Simulation summary

We ran PBEsol ΔSCF on r2SCAN+rVV10 geometries on a Si atom (in CH3Cl2Si; bonded to C and 2 Cl, and to Co of the surface) of reacted SiMeCl3 (split into CH3Cl2Si (on Co and Si) and Cl (on Co and Si)) on pristine CoSi$_{2}$(111) terminated by a complete Si–Co–Si triple layer (adsorbate coverage of 0.91 per nm²) (remark: not checked against measurements; other products may be lower) and found that its core-level Si 2p3/2 binding-energy shift (relative to Si bonded to C and 3 Cl in gaseous SiMeCl3, after adding the adsorbate-free surface's work function) is -2.76 eV. When a Si atom (in C4H13NSi2; bonded to N and 2 C, and to Ir of the surface; one of 2 alike) of reacted SiMe3(NHSiMe3) (split into C4H13NSi2 (on Ir) and 2 × CH3 (on Ir)) on clean Ir(111) surface (adsorbate coverage of 0.98 per nm²) is calculated with PBEsol ΔSCF on r2SCAN+rVV10 geometries (remark: not checked against measurements; other products may be lower), the core-level Si 2p3/2 binding-energy shift (relative to Si bonded to N and 3 C in gaseous SiMe3(NHSiMe3), after adding the adsorbate-free surface's work function) is 0.07 eV. When a Si atom (in I2Si; bonded to 2 I, and to 2 Si of the surface) of reacted SiI4 (split into I2Si (on Ni and Si) and 2 × I (on Ni and Si)) on bare Pnma-NiSi(010) (shortest cell edge along b) (adsorbate coverage of 0.89 per nm²) is calculated with r2SCAN ΔSCF on r2SCAN+rVV10 geometries (remark: not checked against measurements; the thin slab distorts; the surface is metastable, as it has a lower form; other products may be lower), the core-level Si 2p3/2 binding-energy shift (relative to Si bonded to 4 I in gaseous SiI4, after adding the adsorbate-free surface's work function) is -3.92 eV, the initial-state part of the Si 2p3/2 shift (relative to Si bonded to 4 I in gaseous SiI4, after adding the adsorbate-free surface's work function) is -1.52 eV and the final-state (screening) part of the Si 2p3/2 shift (relative to Si bonded to 4 I in gaseous SiI4, after adding the adsorbate-free surface's work function) is -2.40 eV. When a Si atom (bonded to H, and to 3 Mo of the surface) of intact adsorbed Si2H6 on clean Mo(110) surface (adsorbate coverage of 0.89 per nm²) is calculated with RPBE ΔSCF on r2SCAN+rVV10 geometries (remark: not checked against measurements; partly dissociated, with a bond stretched by over 18%; at best metastable, as a reacted form is lower), the core-level Si 2p3/2 binding-energy shift (relative to Si bonded to 3 H and Si in gaseous Si2H6, after adding the adsorbate-free surface's work function) is -2.21 eV. We ran PBEsol ΔSCF on r2SCAN+rVV10 geometries on a Si atom (in SiH; bonded to H, and to 3 W of the surface) of reacted SiH4 (split into SiH3 (on W) and H (on W)) on clean W(110) surface (adsorbate coverage of 0.88 per nm²) (remark: not checked against measurements; other products may be lower) and found that its core-level Si 2p3/2 binding-energy shift (relative to Si bonded to 4 H in gaseous SiH4, after adding the adsorbate-free surface's work function) is -2.35 eV. We ran PBEsol ΔSCF on r2SCAN+rVV10 geometries on a Si atom (in H2ISi; bonded to 2 H and I, and to Si of the surface) of reacted SiH2I2 (split into H2ISi (on Si) and I (on Si)) on Si(100)-p(2×2) (clean, buckled dimers) (adsorbate coverage of 0.85 per nm²) (remark: not checked against measurements; other products may be lower; less sure, as electrons probably drifted into a level that the hole pulls down) and found that its core-level Si 2p3/2 binding-energy shift (relative to Si bonded to 2 H and 2 I in gaseous SiH2I2) is -2.03 eV. When a Si atom (bonded to 4 Cl, and to 2 O of the surface) of intact adsorbed SiCl4 on amorphous InGaZnO$_{4}$ surface with OH at an areal density of 6.9 nm⁻² (adsorbate coverage of 0.86 per nm²) is calculated with PBEsol ΔSCF on r2SCAN+rVV10 geometries (remark: not checked against measurements; one small patch, and a learned potential made the glass; the surface is metastable, as it has a lower form; at best metastable, as a reacted form is lower), the core-level Si 2p3/2 binding-energy shift (relative to Si bonded to 4 Cl in gaseous SiCl4) is -2.02 eV. We ran PBEsol ΔSCF on r2SCAN+rVV10 geometries on a Si atom (in ClHSi; bonded to H and Cl, and to O and Ru of the surface) of reacted SiH2Cl2 (split into ClHSi (on O and Ru), H (on Ru) and Cl (on Ru)) on (2×2)-O_hcp/Ru(0001) at θ_O = 0.25 (adsorbate coverage of 0.99 per nm²) (remark: not checked against measurements; other products may be lower) and found that its core-level Si 2p3/2 binding-energy shift (relative to Si bonded to 2 H and 2 Cl in gaseous SiH2Cl2, after adding the adsorbate-free surface's work function) is -2.98 eV. We ran PBEsol ΔSCF on r2SCAN+rVV10 geometries on a Si atom (in H8NSi3; bonded to 2 H and N, and to 3 O of the surface) of reacted trisilylamine (split into H8NSi3 (on Al and O) and H (on Al)) on bare α-Al2O3(0001) (coverage 0.73 per nm²) (remark: not checked against measurements; other products may be lower) and found that its core-level Si 2p3/2 binding-energy shift (relative to Si bonded to 3 H and N in gaseous SiH3(NSi2H6)) is -1.00 eV. When a Si atom (bonded to 4 Cl) of intact adsorbed SiCl4 on bare TiSi$_{2}$ (001) substrate (C54 phase) (adsorbate coverage of 0.64 per nm²) is calculated with RPBE ΔSCF on r2SCAN+rVV10 geometries (remark: not checked against measurements; the thin slab distorts; the surface is metastable, as it has a lower form; at best metastable, as a reacted form is lower), the core-level Si 2p3/2 binding-energy shift (relative to Si bonded to 4 Cl in gaseous SiCl4, after adding the adsorbate-free surface's work function) is -3.08 eV. When a Si atom (in C3H9Si; bonded to 3 C, and to O of the surface) of the adsorbed product of the step O-H* + SiMe3(NMe2) → O-SiMe3* + HNMe2 on α-quartz SiO2(10-10) with 7.6 vicinal silanols per nm² (adsorbate coverage of 0.76 per nm²) is calculated with PBEsol ΔSCF on r2SCAN+rVV10 geometries (remark: not checked against measurements; the product may have lower forms), the core-level Si 2p3/2 binding-energy shift (relative to Si bonded to N and 3 C in gaseous SiMe3(NMe2)) is 0.62 eV. When a Si atom (bonded to 4 I) of intact adsorbed SiI4 on clean NiAl(110) surface (adsorbate coverage of 1.08 per nm²) is calculated with PBEsol ΔSCF on r2SCAN+rVV10 geometries (remark: not checked against measurements; at best metastable, as a reacted form is lower; a charge-transfer final state, so the main line may lie higher), the core-level Si 2p3/2 binding-energy shift (relative to Si bonded to 4 I in gaseous SiI4, after adding the adsorbate-free surface's work function) is -2.64 eV.